Compound	Symmetry	System	Theory	Remark	Result
LaMg6Al2	P4/mmm	-	OFR2	doubtful	electronic DOS in a window of about ±0.2 eV centered on the Fermi energy 0.372 states/eV per atom
TeOBr2	Pca21	-	rVV10	-	calculated lowest direct bandgap 1.898 eV
Ta3Pd	Cmmm	-	r²SCAN	-	lattice parameter along the a axis 3.470 Å; b 4.444 Å; unit-cell edge length c 8.866 Å; mass per unit volume 15.77 g/cm3; mean nearest-neighbor separation 2.767 Å
Mg2AuAg	Fm-3m	I4/mmm starting geometry	PBEsol	-	average volume per atom 17.4 Å³ per atom
Cs2TiIBr4Cl	I4mm	-	MS1	-	E_form -1.68 eV/atom
Mg2RuGa3	R-3m	-	r²SCAN	-	basal-plane resistivity due to electron-phonon scattering at 300 K 29.75 μΩ·cm; phonon-limited resistivity along the c axis at 300 K 33.36 μΩ·cm; λ 0.491; electronic mean free path at T = 300 K 5.682 nm
WO3	P-421m	-0.75% biaxial strain in the (001) plane	HSE06	without LO-TO splitting	highest optical phonon frequency at Γ 1094 cm-1
Cs2HgGeCl6	Fm-3m	-	PET-MAD-S 1.6 (machine-learned potential)	-	E_form -1.48 eV/atom
Sr2CdBr6	P-31m	at 1.5 GPa	rVV10	-	lowest zone-center optical phonon frequency (negative if imaginary) -29.02 cm-1
MgIn3O	Pm-3m	cell parameters taken from MgY3O	HSE06	-	calculated energy gap 0.00 eV
Zr3PtSe8	P-3m1	-	LDA	doubtful: it includes the strain energy of another functional's geometry	E_form -1.10 eV/atom
ordered CdSe0.125Te0.875	P-42m	-	PET-MAD-S 1.6 (machine-learned potential)	-	incompressibility 39 GPa